First-principles data

Formula; Method; Remark; Computed E_Tauc [eV]; Refractive index (633 nm)
Si₀.₅Al₀.₃₉Y₀.₁₁O₁.₇₅ glass; r²SCAN with HSE06's shift; a learned potential made the glass; 6.45; 1.599
amorphous La91Zr9 oxide; r²SCAN with HSE06's shift; a learned potential made the glass; 5.05; 2.089
Al₀.₆Si₀.₄O₁.₇ glass; r²SCAN with HSE06's shift; a learned potential made the glass; 6.11; 1.578
amorphous Bi55Ba45 oxide; r²SCAN with HSE06's shift; a learned potential made the glass; 3.04; 2.139
Zr₀.₄₅Ti₀.₃Bi₀.₂Hf₀.₀₅O₁.₉ glass; r²SCAN with HSE06's shift; a learned potential made the glass; 3.89; 2.311
Ta₀.₅Bi₀.₃₅Ti₀.₁₅O₂.₀₇₅ glass; r²SCAN with HSE06's shift; a learned potential made the glass; 4.04; 2.301
amorphous Nb60Bi40 oxide; r²SCAN with HSE06's shift; a learned potential made the glass; 3.85; 2.294
Si₀.₅₇Al₀.₂₇Zn₀.₁₆O₁.₇₀₅ glass; r²SCAN with HSE06's shift; a learned potential made the glass; 5.63; 1.571
B₀.₄₂Si₀.₃₃Y₀.₂₅O₁.₆₆₅ glass; r²SCAN with HSE06's shift; a learned potential made the glass; 6.81; 1.649
amorphous Pb50Ba20Te30 oxide; r²SCAN with HSE06's shift; a learned potential made the glass; 2.91; 2.203
silicon boron oxynitride glass (B/(Si+B) = 0.23, N/(N+O) = 0.47); r²SCAN with HSE06's shift; a learned potential made the glass; 5.15; 1.707
Hf₀.₇₆Al₀.₂₄O₁.₈₈ glass; r²SCAN with HSE06's shift; a learned potential made the glass; 5.47; 2.007
Si₀.₅₁K₀.₃B₀.₁₉O₁.₄₅₅ glass; r²SCAN with HSE06's shift; a learned potential made the glass; 6.35; 1.473
hafnium lutetium oxynitride glass (Lu/(Hf+Lu) = 0.12, N/(N+O) = 0.5); r²SCAN with HSE06's shift; a learned potential made the glass; 3.30; 2.459
amorphous Si64Mg36 oxynitride with 20% N; r²SCAN with HSE06's shift; a learned potential made the glass; 5.55; 1.671
amorphous Hf oxynitride with 5% N; r²SCAN with HSE06's shift; a learned potential made the glass; 4.73; 2.141